First-principles data

Au2Nb (space group Cmcm, no. 63), substitutional Pt on the Au site, 1 in 24 by vdW-DF (remark: doubtful: it includes the strain energy of another functional's geometry) -> substitution energy -1.07 eV
F6FrPt (space group R-3m, no. 166), substitutional Co on the Pt site, 1 in 4 by DFT-PBEsol -> substitution energy -1.11 eV
MgFeF4 (space group C2/c), Cl substituting for F (next to 1 Fe and 2 Mg), 1 in 16 by r²SCAN+rVV10 (remark: doubtful: it includes the strain energy of another functional's geometry) -> substitution energy 2.94 eV
PbSeSnTe (space group R-3m, no. 166), substitutional S on the Te site (next to 6 Sn), 1 in 8 by DFT (LDA) (remark: doubtful: it includes the strain energy of another functional's geometry) -> substitution energy -0.13 eV
AlAsCdSe (space group R3m, no. 160), substitutional Hg on the Al site, 1 in 7 by LAK (remark: doubtful: it includes the strain energy of another functional's geometry) -> substitution energy 2.77 eV
GeSi5W10 (space group C2, no. 5), substitutional Cu on the Si site (next to 2 Ge and 8 W), 1 in 10 by DFT-PBEsol -> substitution energy 0.16 eV
2H-cuprous aluminate, substitutional Se on the Al site, 1 in 8 by DFT-r2SCAN -> substitution energy 11.09 eV
ScPt2Sn (space group P63/mmc), Zn substituting for Sn, 1 in 8 by DFT-PBEsol (remark: doubtful) -> substitution energy 0.44 eV
β-Ga2O3 (space group C2/m), Hf substituting for Ga (6-fold site), 1 in 12 by MACE-MPA-0+D3(BJ) (machine-learned potential) -> substitution energy -4.10 eV
LT-GePtTi, substitutional Ir on the Ti site, 1 in 8 by DFT-HSE06 (remark: doubtful: it includes the strain energy of another functional's geometry) -> substitution energy 4.98 eV
AlCu4Sc (space group F-43m, no. 216), substitutional Ga on the Al site, 1 in 4 by DFT-PBEsol -> substitution energy 0.10 eV
Bi4O11Ta2 (space group P-1, no. 2), substitutional Cd on the Bi site (site 3 of 4), 1 in 8 by DFT-r2SCAN -> substitution energy 0.84 eV
Cu2InO4Sc (space group C2/m, no. 12), substitutional Cd on the Cu site (site 2 of 3), 1 in 8 by DFT (LDA) (remark: doubtful: it includes the strain energy of another functional's geometry) -> substitution energy 0.51 eV
Nb4O5 (space group P42/nmc, no. 137), substitutional Sb on the Nb site, 1 in 16 by mBEEF (remark: doubtful: it includes the strain energy of another functional's geometry) -> substitution energy 3.95 eV
CuMg4O5 (space group I4/mmm, no. 139), substitutional Au on the Cu site, 1 in 5 by DFT-PBEsol (remark: doubtful) -> substitution energy 2.40 eV
cubic double perovskite Ba2O6UZn, substitutional Sr on the Ba site, 1 in 8 by DFT-r2SCAN -> substitution energy 0.30 eV
AlGeNi (space group F-43m, no. 216), substitutional Zn on the Ni site, 1 in 8 by DFT-HSE06 -> substitution energy 1.68 eV
AlAsGaN (space group P2221, no. 17), substitutional Sb on the As site, 1 in 8 by PET-MAD-S 1.6 (machine-learned potential) -> substitution energy 1.61 eV
zinc tantalate (space group P42/mnm, no. 136), substitutional Cr on the Zn site, 1 in 4 by DFT-HSE06 (remark: doubtful: it includes the strain energy of another functional's geometry) -> substitution energy -0.48 eV
Ga2In2S3Te3, substitutional Se on the S site (site 1 of 3) in a sheet, 1 in 6 by DFT (LDA) (remark: doubtful: it includes the strain energy of another functional's geometry) -> substitution energy 0.27 eV
InScZr (space group P63/mmc, no. 194), substitutional Pb on the In site, 1 in 12 by DFT-HSE06 (remark: doubtful: the cells may differ in a second way, such as a distortion that only some of them made, so their differences needn't come from the stated change) -> substitution energy -0.33 eV
Pb4SeTe3 (space group P-1, no. 2), substitutional Al on the Pb site (next to 1 Se and 5 Te), 1 in 16 by DFT-HSE06 (remark: doubtful: it includes the strain energy of another functional's geometry) -> substitution energy 0.88 eV
CaF2-type nickel disilicide, substitutional Mg on the Ni site, 1 in 16 by DFT-r2SCAN -> substitution energy 4.22 eV
Ga2SSe (space group Pmn21, no. 31), substitutional As on the Se site (site 1 of 2), 1 in 8 by r²SCAN+D3(BJ) -> substitution energy 1.74 eV